Computed values

Crystal & Theory & Remark & Result \\
\hline
α-Cr₂O₃(01-12) covered by cubic SrO(100) & r²SCAN+rVV10 with HSE06 band edges & - & band offset VBM(SrO) − VBM(Cr₂O₃) -0.796 eV; band offset CBM(SrO) − CBM(Cr₂O₃) -0.566 eV \\
Fm-3m NaCl(110) on Fd-3m ZnAl2S4(110) & r²SCAN+rVV10 with HSE06 band edges & - & band offset VBM(NaCl) − VBM(ZnAl₂S₄) -1.41 eV; band offset CBM(NaCl) − CBM(ZnAl₂S₄) 1.86 eV \\
rhombohedral Ga₂O₃(01-12) covered by rhombohedral InBO₃(10-11) & r²SCAN+rVV10 with HSE06 band edges & - & band offset VBM(InBO₃) − VBM(Ga₂O₃) 0.0101 eV; band offset CBM(InBO₃) − CBM(Ga₂O₃) 0.135 eV \\
rhombohedral Bi₂Se₃(0001) covered by orthorhombic ZrGeTe₄(010) & r²SCAN+rVV10 with HSE06 band edges & - & band offset VBM(ZrGeTe₄) − VBM(Bi₂Se₃) 0.972 eV; band offset CBM(ZrGeTe₄) − CBM(Bi₂Se₃) 1.39 eV \\
cubic Si(110) covered by pyrochlore La₂Zr₂O₇(110) & r²SCAN+rVV10 with HSE06 band edges & - & band offset VBM(La₂Zr₂O₇) − VBM(Si) -3.10 eV; band offset CBM(La₂Zr₂O₇) − CBM(Si) 1.33 eV \\
monoclinic SrNb₂O₆(010) covered by cubic HfPdSn(110), fit 2 & r²SCAN+rVV10 with HSE06 band edges & - & band offset VBM(HfPdSn) − VBM(SrNb₂O₆) 3.94 eV; band offset CBM(HfPdSn) − CBM(SrNb₂O₆) 0.00802 eV \\
Ia-3 La2O3(110) on Pm-3m PbTiO3(110) & r²SCAN+rVV10 with HSE06 band edges & - & band offset VBM(La₂O₃) − VBM(PbTiO₃) -1.23 eV; band offset CBM(La₂O₃) − CBM(PbTiO₃) 0.973 eV \\
hexagonal MoSe₂(0001) covered by orthorhombic CoAsS(010) & r²SCAN+rVV10 with HSE06 band edges & - & band offset VBM(CoAsS) − VBM(MoSe₂) -0.641 eV; band offset CBM(CoAsS) − CBM(MoSe₂) -0.258 eV \\
trigonal La₂O₂S(0001) covered by trigonal ZrS₂(0001), fit 2 & r²SCAN+rVV10 with HSE06 band edges & - & band offset VBM(ZrS₂) − VBM(La₂O₂S) -0.656 eV; band offset CBM(ZrS₂) − CBM(La₂O₂S) -3.07 eV \\
orthorhombic Al₄CO₄(110) covered by monoclinic ZrS₃(001) & r²SCAN+rVV10 with HSE06 band edges & - & band offset VBM(ZrS₃) − VBM(Al₄CO₄) -0.0288 eV; band offset CBM(ZrS₃) − CBM(Al₄CO₄) -3.27 eV \\
orthorhombic SrHfO₃(010) covered by tetragonal PbTiO₃(100) & r²SCAN+rVV10 with HSE06 band edges & - & band offset VBM(PbTiO₃) − VBM(SrHfO₃) 1.24 eV; band offset CBM(PbTiO₃) − CBM(SrHfO₃) -1.65 eV \\
orthorhombic Ca₂Ge(100) covered by cubic InSb(100), fit 2 & r²SCAN+rVV10 with HSE06 band edges & - & band offset VBM(InSb) − VBM(Ca₂Ge) -0.0463 eV; band offset CBM(InSb) − CBM(Ca₂Ge) -0.652 eV \\
orthorhombic GeS(001) covered by monoclinic Y₂MoO₆(100) & r²SCAN+rVV10 with HSE06 band edges & - & band offset VBM(Y₂MoO₆) − VBM(GeS) -2.12 eV; band offset CBM(Y₂MoO₆) − CBM(GeS) -0.473 eV \\
orthorhombic FeP₂(010) covered by cubic K₂Se(110) & r²SCAN+rVV10 with HSE06 band edges & - & band offset VBM(K₂Se) − VBM(FeP₂) -0.910 eV; band offset CBM(K₂Se) − CBM(FeP₂) 0.436 eV \\
tetragonal CuInS₂(110) covered by tetragonal BiOF(001) & r²SCAN+rVV10 with HSE06 band edges & - & band offset VBM(BiOF) − VBM(CuInS₂) -2.72 eV; band offset CBM(BiOF) − CBM(CuInS₂) 0.293 eV \\
tetragonal Ba₄As₂O(001) covered by tetragonal BaO₂(001) & r²SCAN+rVV10 with HSE06 band edges & - & band offset VBM(BaO₂) − VBM(Ba₄As₂O) -2.27 eV; band offset CBM(BaO₂) − CBM(Ba₄As₂O) 0.454 eV \\
Pa-3 RuTe2(111) on P63/mmc MoSe2(0001) & r²SCAN+rVV10 with HSE06 band edges & - & band offset VBM(RuTe₂) − VBM(MoSe₂) -0.492 eV; band offset CBM(RuTe₂) − CBM(MoSe₂) -1.19 eV \\
cubic BaSnO₃(100) covered by cuprite Cu₂O(110), fit 2 & r²SCAN+rVV10 with HSE06 band edges & - & band offset VBM(Cu₂O) − VBM(BaSnO₃) 1.61 eV; band offset CBM(Cu₂O) − CBM(BaSnO₃) 0.979 eV \\
pyrochlore Ca₂Ta₂O₇(110) covered by 1:2 ordered perovskite Ba₃MgNb₂O₉(11-20) & r²SCAN+rVV10 with HSE06 band edges & - & band offset VBM(Ba₃MgNb₂O₉) − VBM(Ca₂Ta₂O₇) -1.51 eV; band offset CBM(Ba₃MgNb₂O₉) − CBM(Ca₂Ta₂O₇) -0.966 eV \\
R-3 ScCl3(0001) on P63/mmc WSe2(0001) & r²SCAN+rVV10 with HSE06 band edges & - & band offset VBM(ScCl₃) − VBM(WSe₂) -3.85 eV; band offset CBM(ScCl₃) − CBM(WSe₂) -0.114 eV \\
P-3m1 SrMg2Bi2(0001) on Fm-3m PbTe(111), fit 3 & r²SCAN+rVV10 with HSE06 band edges & - & band offset VBM(SrMg₂Bi₂) − VBM(PbTe) 0.859 eV; band offset CBM(SrMg₂Bi₂) − CBM(PbTe) 1.04 eV \\
rhombohedral GeSb₂Te₄(0001) covered by cubic PbS(111) & r²SCAN+rVV10 with HSE06 band edges & - & band offset VBM(PbS) − VBM(GeSb₂Te₄) 0.374 eV; band offset CBM(PbS) − CBM(GeSb₂Te₄) 0.590 eV \\
palmierite-type Ba₃V₂O₈(0001) covered by monoclinic ScAl₃N₄(010) [wurtzite (11-20)] & r²SCAN+rVV10 with HSE06 band edges & - & band offset VBM(ScAl₃N₄) − VBM(Ba₃V₂O₈) 1.63 eV; band offset CBM(ScAl₃N₄) − CBM(Ba₃V₂O₈) 1.33 eV \\
Pm-3m CsBr(110) on I4/m Ba2CaWO6(112) & r²SCAN+rVV10 with HSE06 band edges & - & band offset VBM(CsBr) − VBM(Ba₂CaWO₆) -0.406 eV; band offset CBM(CsBr) − CBM(Ba₂CaWO₆) 0.915 eV \\
Fm-3m CaSe(100) on R-3m LaCuO2(01-12) & r²SCAN+rVV10 with HSE06 band edges & - & band offset VBM(CaSe) − VBM(LaCuO₂) 0.926 eV; band offset CBM(CaSe) − CBM(LaCuO₂) -0.0447 eV \\
hexagonal MoSe₂(0001) covered by tetragonal PrOI(001) & r²SCAN+rVV10 with HSE06 band edges & 4f levels left out & band offset VBM(PrOI) − VBM(MoSe₂) -1.33 eV; band offset CBM(PrOI) − CBM(MoSe₂) 1.59 eV \\
cubic GaSb(111)A covered by trigonal Ge₂Sb₂Te₅(0001) & r²SCAN+rVV10 with HSE06 band edges & - & band offset VBM(Ge₂Sb₂Te₅) − VBM(GaSb) -0.380 eV; band offset CBM(Ge₂Sb₂Te₅) − CBM(GaSb) -0.661 eV \\
cubic GaSb(110) covered by monoclinic HfS₃(001) & r²SCAN+rVV10 with HSE06 band edges & - & band offset VBM(HfS₃) − VBM(GaSb) -1.74 eV; band offset CBM(HfS₃) − CBM(GaSb) -0.421 eV \\
orthorhombic YFeO₃(100) covered by cubic MgS(100) & r²SCAN+rVV10 with HSE06 band edges & - & band offset VBM(MgS) − VBM(YFeO₃) 1.11 eV; band offset CBM(MgS) − CBM(YFeO₃) 1.31 eV \\
orthorhombic InVO₄(011) covered by perovskite SrBiO₃(011) & r²SCAN+rVV10 with HSE06 band edges & - & band offset VBM(SrBiO₃) − VBM(InVO₄) 2.21 eV; band offset CBM(SrBiO₃) − CBM(InVO₄) -1.35 eV \\
cubic Si(110) covered by monoclinic HfSe₃(001) & r²SCAN+rVV10 with HSE06 band edges & - & band offset VBM(HfSe₃) − VBM(Si) -0.224 eV; band offset CBM(HfSe₃) − CBM(Si) -0.514 eV \\
tetragonal AlInP₂(100) [zincblende (110)] covered by cubic GeTe(100) & r²SCAN+rVV10 with HSE06 band edges & - & band offset VBM(GeTe) − VBM(AlInP₂) 0.678 eV; band offset CBM(GeTe) − CBM(AlInP₂) -1.23 eV \\